First-principles data

| compound | symmetry | case | method | result |
|---|---|---|---|---|
| BaBiTeO6 | P312 | - | r2SCAN | magnitude of the O quadrupole coupling constant 6.50 MHz; highest zero-field quadrupole resonance frequency of the O nuclei 1.81 MHz |
| La₂GaAl | Amm2 | - | r2SCAN | ΔHf -0.56 eV/atom |
| Np2H2SeS | P-3m1 | - | r2SCAN | zz component of the S electric-field-gradient tensor in its principal axis system 1.16 ×10²¹ V/m²; S-site field-gradient asymmetry parameter 0.00; magnitude of the S quadrupole coupling constant 1.94 MHz; highest zero-field quadrupole resonance frequency of the S nuclei 0.971 MHz |
| Pt₆SnGe | P4/mmm | - | r2SCAN | Fermi-level DOS projected onto Pt 5d orbitals (per eV per Pt atom) 0.39; Fermi-level DOS projected onto Sn 5s orbitals (per eV per Sn atom) 0.001; Fermi-level DOS projected onto Sn 5p orbitals (per eV per Sn atom) 0.072; Fermi-level DOS projected onto Ge 4s orbitals (per eV per Ge atom) 0.001; Fermi-level DOS projected onto Ge 4p orbitals (per eV per Ge atom) 0.089 |
| IrPd₄Al₅ | P4/mmm | - | r2SCAN | N(EF) with SOC 0.27 per eV per atom |
| CoPt₆Cu | Fm3̄m | - | r2SCAN | d ln M/d ln V 0.48; bulk modulus 245 GPa |
| Li₂CaUF₈ | I4̄ | - | r²SCAN+U | energy above the ground-state hull 4 meV per atom; crystallographic density Dx 4.93 g/cm3 |
| Na₄ZnP₆O₁₈·6H₂O | P1̄ | - | r2SCAN | avg. Bader vol. (Na) 9.0 Å3; avg. Bader vol. (Zn) 8.6 Å3; avg. Bader vol. (H) 1.8 Å3; avg. Bader vol. (P) 2.9 Å3; avg. Bader vol. (O) 17.4 Å3 |
| Sc₃Pd₂Zn₄ | C2/m | - | r2SCAN | imaginary dielectric function ε2 (interband only) at 3 eV 9.8; imaginary dielectric function ε2 (interband only) at 5 eV 9.1 |
| K₂PbCdI₆ | R3 | - | r²SCAN+rVV10 | average K Bader charge 0.85 e; average Pb Bader charge 1.02 e; average Cd Bader charge 0.92 e; average I Bader charge -0.60 e |
| Pd₅ZnIn₄ | P4/mmm | - | r2SCAN | zz component of the Zn electric-field-gradient tensor in its principal axis system 0.83 ×10²¹ V/m²; Zn-site field-gradient asymmetry parameter 0.00; magnitude of the Zn quadrupole coupling constant 2.45 MHz; highest zero-field quadrupole resonance frequency of the Zn nuclei 0.736 MHz |
| Y₆PuO₁₂ | R3̄ | - | r²SCAN+U | size of the spin moment per plutonium atom with spin-orbit interaction included 1.95 Bohr magnetons |
| Ag₄Au₇Zn | P1̄ | - | r2SCAN | Fermi-level DOS projected onto Ag 4d orbitals (per eV per Ag atom) 0.040; Fermi-level DOS projected onto Au 5d orbitals (per eV per Au atom) 0.075; Fermi-level DOS projected onto Zn 3d orbitals (per eV per Zn atom) 0.005 |
| CeCu2Cl6 | R3 | - | r2SCAN | r2SCAN gap without SOC 0.61 eV |
| Ba₂InAl₇ | P4̄m2 | - | r2SCAN | imaginary dielectric function ε2 (interband only) at 0.5 eV 26; imaginary dielectric function ε2 (interband only) at 0.75 eV 26; imaginary dielectric function ε2 (interband only) at 1 eV 22; imaginary dielectric function ε2 (interband only) at 1.25 eV 20; imaginary dielectric function ε2 (interband only) at 1.5 eV 25; imaginary dielectric function ε2 (interband only) at 2 eV 33 |
| C₉H₁₀ClN₃O | P1̄ | - | r²SCAN+rVV10 | me* (DOS) 7.4 m_e; effective density of states in the conduction band at 300 K 5.1e+20 cm^-3; energy separation to the next conduction band 0.24 eV; mh* 7.1 m_e; density of states effective mass of holes 8.8 m_e; 300 K effective density of valence-band states NV 6.5e+20 cm^-3 |
| C₄H₉NOS₂ | P1̄ | - | r²SCAN+rVV10 | elastic constant C45 -2.4 GPa; elastic constant C46 2.2 GPa; elastic constant C56 -1.7 GPa |
| LaHfGa | P4/nmm | - | r2SCAN | size of the spin moment per lanthanum atom with spin-orbit interaction included 0.18 Bohr magnetons |
| LaFeRuGe₂ | I4̄m2 | - | r2SCAN | Curie-Weiss temperature θCW -651 K |
| Sr₂Ir₂Si₂B | C2/m | - | r2SCAN | ratio of absorption cross-section to particle volume for a small sphere suspended in water at wavelengths of 400 to 700 nm 16 μm²/μm³; ratio of absorption cross-section to particle volume for a small sphere suspended in water at wavelengths of 700 to 1350 nm 8.1 μm²/μm³ |
| ScVB₄ | P6/mmm | - | r2SCAN | unscreened Drude ħω_p 3.86 eV; lowest unscreened intraband plasma energy over electric-field directions 2.85 eV; energy of the lowest plasmon mode 22.33 eV; LSPR quality factor −ε′/ε″ (λ = 633 nm) 0.02; solar absorptance of an opaque sample 43 %; daylight transmittance of a 10 nm film 22 % |
| NbMnNiPt | Pmmm | - | r2SCAN | imaginary dielectric function ε2 (interband only) at 3 eV 26; imaginary dielectric function ε2 (interband only) at 5 eV 8.2 |
| SnGe₃O₈ | Immm | 119Sn nuclear gamma resonance (NGR) spectrum | r2SCAN | isomeric shift of Sn referred to CaSnO₃ or SnO₂ -0.01 mm/s; quadrupole splitting (QS) at the Sn site -0.54 mm/s; zz component of the Sn electric-field-gradient tensor in its principal axis system 5.95 ×10²¹ V/m²; Sn-site field-gradient asymmetry parameter 0.75 |
| K₂MoO₂(PO₄) | Fmm2 | - | r²SCAN+U shifted to the HSE06 gap | long-wavelength index of refraction 1.82; ion-clamped dielectric constant 3.31; RI at 589 nm 1.87; optical anisotropy Δn in the long-wavelength limit 0.237; Δn(589 nm) 0.282; constringence 20 |
| InTaI6 | C2/m | - | r²SCAN+rVV10 | perceptual lightness L* 60; a* coordinate in CIELAB color space 1; CIELAB b* -2; CIE 1976 a,b chroma 2 |
| C8H8Cl4N4Pt | Cmce | - | r²SCAN+rVV10 | hole effective mass along [010] 3.5 m_e; hole eff. mass (a direction) 5.0 m_e; mh* along c 7.9 m_e |
| Ta3WIr4 | Pmmm | - | r2SCAN | average imaginary part of the interband relative permittivity (800–2500 nm) 30 |
| CoRh₅Ir₄ | P4/mmm | - | r2SCAN | shortest Co–Rh bond length 2.59 Å; distance between nearest iridium atoms 2.69 Å; distance between nearest rhodium atoms 2.69 Å |
| TiNbF6 | I4/mmm | - | HSE06 | calculated band gap 2.06 eV |
| La₂Ni₃Ga₂ | Cmcm | - | r2SCAN | avg. Bader vol. (La) 21.5 Å3; avg. Bader vol. (Ni) 17.6 Å3; avg. Bader vol. (Ga) 17.1 Å3 |
| Sc₂Pd₄Al₃ | Cmce | - | r2SCAN | real part ε1 of the complex permittivity for 633 nm light -4.3; ε″(633 nm) 15 |
| La2Mg17 | P63/mmc | - | r2SCAN | DOS(EF) 0.43 per eV per atom |